With r²SCAN, we obtain for tetragonal La$_{2}$Ni$_{4}$RhSb$_{3}$ in P$\bar{4}$m2, #115 a reflectance (450 nm) of 43 %, a reflectance (550 nm) of 44 %, a reflectance (633 nm) of 46 % and a reflectance (650 nm) of 47 %.